Calculated properties

formula & symmetry & system & theory & remark & result & experiment \\
\hline
PtMn & P4/mmm & - & DFT-r2SCAN & not the ground state & electronic DOS in a window of about ±0.4 eV centered on the Fermi energy 0.251 states/eV per atom; spin polarization ratio near the Fermi energy -0.47 %; maximum atom-resolved spin moment 4.175 μB & ordered moment = 4.3 μB (tetragonal, for Mn, 290 K) \\
NbTeI$_3$ & P2/c & freestanding sheet, 1 layer & r2SCAN+D3(BJ) & - & computed minimum direct band gap 0.895 eV & - \\
NbW$_3$S$_2$Se$_6$ & Imm2 & neutral selenium vacancy (site 3 of 3), 24-atom cell & DFT-r2SCAN & - & electronic DOS in a window of about ±0.4 eV centered on the Fermi energy 0.375 states/eV per atom & - \\
(100) Ag$_2$CuInS$_4$ surface & I-4 & 5.6 Å film & HSEsol & - & computed minimum direct band gap 1.824 eV & - \\
ZnInAsSe & R3m & - & DFT-r2SCAN & - & m$_h$* (harmonic average over directions) 0.133 m₀ & - \\
(10-10) D019 Ti$_3$Sn surface & P6$_3$/mmc & 10.1 Å film & rev-vdW-DF2 & - & WF 4.46 eV & - \\
(100) Ni$_7$As$_2$Te surface & I4/mmm & 3.8 Å film & DFT-HSE06 & doubtful: it includes the strain energy of another functional's geometry & γ$_{surf}$ 1.17 J m⁻² & - \\
Fe$_{11}$Si & C2/m & - & DFT-PBEsol & - & electronic DOS in a window of about ±0.4 eV centered on the Fermi energy 0.907 states/eV per atom; spin polarization ratio near the Fermi energy 20.90 %; maximum atom-resolved spin moment 2.368 μB & - \\
Rh3Ga5 & P-1 & Cd substituting for Ga (site 3 of 5), 1 in 20 & DFT-r2SCAN & - & electronic DOS in a window of about ±0.4 eV centered on the Fermi energy 0.249 states/eV per atom & - \\
Mg$_3$La$_4$Ag & P4/mmm & neutral lanthanum interstitial, 32-atom cell & DFT (LDA) & - & electronic DOS in a window of about ±0.4 eV centered on the Fermi energy 0.909 states/eV per atom & - \\
(100) Sr$_2$O$_5$I surface & C2 & 4.5 Å film & DFT-r2SCAN & - & WF 2.85 eV & - \\
(10-10) YIrBi surface & P-62m & 6.6 Å film & vdW-DF-cx & - & electronic DOS in a window of about ±0.2 eV centered on the Fermi energy 0.697 states/eV per atom & - \\
Sc3Zr & P4/mmm & (110) surface, 9.0 Å film & DFT (LDA) & doubtful: it includes the strain energy of another functional's geometry & γ$_{surf}$ 1.42 J m⁻² & - \\
ordered Ta$_2$Se$_{0.25}$S$_{0.75}$ & I4mm & - & mBEEF & doubtful: it includes the strain energy of another functional's geometry & ΔH$_{mix}$ relative to Ta$_2$Se (P4/nmm) and Ta$_2$S (P4/nmm) -1.034 meV per atom & - \\
Hf2ZrS2Se4 & P3m1 & Sc substituting for Zr, 1 in 4 & MACE-MPA-0 (machine-learned potential) & doubtful: it includes the strain energy of another functional's geometry & substitution energy 0.14 eV & - \\
ZrZn$_3$ & P6$_3$/mmc & neutral zinc vacancy, 24-atom cell & mBEEF & - & electronic DOS in a window of about ±0.4 eV centered on the Fermi energy 0.431 states/eV per atom & - \\
(010) Cr$_5$MnRh$_6$ surface & Cmmm & 11.3 Å film & DFT-PBEsol & not the ground state; doubtful & total magnetic moment per atom 0.52 μB/atom & - \\
MgAgSn & F-43m & neutral tin-on-silver antisite, 24-atom cell & DFT-r2SCAN & - & average outward displacement of the defect's nearest neighbors 0.173 angstrom; max. displacement of host atoms 0.228 angstrom & - \\
AgCd2GaS4 & I-42m & (100) surface, 8.6 Å film & DFT-r2SCAN & - & γ$_{surf}$ 0.70 J m⁻² & - \\
BaSr$_2$Hf$_3$O$_9$ & P4/mmm & yttrium atom occupying a hafnium lattice site (site 1 of 2), 1 in 6 & r2SCAN+D3(BJ) & - & computed largest energy gap near the Fermi level 4.274 eV; computed E$_{gap}$ (HOMO-LUMO) 0.000 eV & - \\
Pt2ZnGa2 & P4/mbm & (100) surface, 10.4 Å film & DFT-PBEsol & - & electronic DOS in a window of about ±0.2 eV centered on the Fermi energy 0.446 states/eV per atom & - \\
Y$_3$Ga$_2$Sn$_2$ & C2/m & - & DFT-PBEsol & - & formation energy from the elements -0.76 eV per atom & - \\
Fe$_6$SiGe$_2$ & P31m & neutral iron vacancy (4-fold site), 27-atom cell & DFT-r2SCAN & doubtful: the result may have an error that comes from the set-up or the analysis & average outward displacement of the defect's nearest neighbors -0.201 angstrom & - \\
SrIr6SiAs3 & P-6m2 & - & DFT-r2SCAN & - & electronic DOS in a window of about ±0.4 eV centered on the Fermi energy 0.388 states/eV per atom & - \\